First-principles data

Within HSE06@PBE, a N-for-O substitution (NO) (site 2 of 4) in CdZnW2O8 [#3] (12.5% N) (remark: doubtful) is found to have a calculated widest gap near the Fermi level of 2.226 eV.
Within r2SCAN, a SnSiO4(010) slab [#65] (15.9 Å film) is found to have an ionization energy of 7.42 eV.